First-principles data

HSE06 hybrid DFT predicts that orthorhombic In2Ga3AsSb4 (010) in Imm2 (6.6 Å thick layer) has a calculated VBM–CBM gap of 0.36 eV.
PET-OMat-S (machine-learned potential) predicts that Ti4Rh2Pt2Cu3AgAl4 in I-42m has a G_VRH of 38.98 GPa, a Hill-averaged Young's modulus of 108.0 GPa, a highest phonon frequency at q = 0 for the cell used in the calculation of 329.1 cm-1, an energy of mixing ΔE_mix (reference states: Ti2RhPtCu2Al2 and Ti2RhPtAg2Al2, both in space group P-4m2) of 5.129 meV per atom and a Poisson's ratio (Voigt–Reuss–Hill average) of 0.385.
DFT (PBEsol) predicts that tetragonal GdAu2Si2 (100) in I4/mmm (8.5 Å thick layer) has a ⟨dNN⟩ of 2.550 Å, a geometric slab thickness excluding atomic radii of 6.596 Å and a minimum distance between any two atoms of 2.319 Å.
PET-OMat-S (machine-learned potential) predicts that rhombohedral ordered YP0.8Sb0.2 in R-3m has a G_VRH of 48.69 GPa, a Hill-averaged Young's modulus of 120.6 GPa, a C11 of 134.7 GPa, a C12 of 40.60 GPa, a C13 of 52.27 GPa and a C33 of 131.0 GPa.